{"formula": "Hf5Co4Rh", "sg": "P4/mmm", "xc": "r²SCAN", "sizes of spin moments (with spin-orbit coupling, Co) [μB]": 1.49, "sizes of spin moments (with spin-orbit coupling, Rh) [μB]": 0.28, "net spin moment (with spin-orbit coupling) [μB per formula unit]": 4.62}
{"formula": "TiVGe", "sg": "#129", "xc": "r²SCAN", "volume [Å³/atom]": 15.0}
{"formula": "CaLa4Zn5", "sg": "#123", "xc": "r²SCAN", "states at the Fermi level [per eV per atom]": 0.77}
{"formula": "Ba2NiO4", "sg": "#139", "xc": "r²SCAN+U", "interband ε2 (0.5 eV)": 7.7, "interband ε2 (0.75 eV)": 4.2, "interband ε2 (1 eV)": 3.6, "interband ε2 (1.25 eV)": 5.0, "interband ε2 (1.5 eV)": 5.4, "interband ε2 (2 eV)": 4.1}
{"formula": "WNi9Sb2", "sg": "#123", "xc": "r²SCAN", "magnetisation [T]": 0.14, "spin polarisation at Fermi level [%]": -9}
{"formula": "La2Co3", "sg": "#164", "xc": "r²SCAN+rVV10", "density [g/cm³]": 6.64}
{"formula": "LaIn2", "sg": "#74", "xc": "r²SCAN", "calculated band gap [eV]": 0.00}
{"formula": "LiCdRuF6", "sg": "#163", "xc": "r²SCAN", "magnetisation [T]": 0.10}